Calculated properties

diamond (Fd-3m) with Te_C defects at a concentration of 2.8×10²¹ cm⁻³ (site fraction 1.56%), regular array of uncharged dopant atoms, r2SCAN-optimized cell of the undoped host, site point group 3m, spin-orbit effects omitted by LAK on r2SCAN geometries (remark: not checked against measurements; another form is close in energy, and other methods may prefer it) -> calculated gap between occupied and unoccupied bands of the doped supercell at the sampled k-points 0.358 eV
InP:C (F-43m, N_C = 3.1×10²⁰ cm⁻³, 1.56% of In sites), periodic neutral dopants, r2SCAN+rVV10 lattice of the undoped material, dopant site symmetry 3m, SOC not included by TASK on r2SCAN geometries (remark: not checked against measurements; another form is close in energy, and other methods may prefer it) -> calculated gap between occupied and unoccupied bands of the doped supercell at the sampled k-points 0.840 eV